Al(N(CH3)2)2Cl(ad) → Al(N(CH3)2)Cl(ad) + N(CH3)2(ad) on RhAl(110) (Al/Rh-terminated) | rev-vdW-DF2 | length of the breaking Al-N bond in the transition state: 2.95 Å | ν‡ (magnitude of the imaginary frequency, fixed slab): 143 cm⁻¹ | q_Bader(ads) at the TS: -0.31 e | zero-point energy contribution to the forward activation barrier: -0.06 eV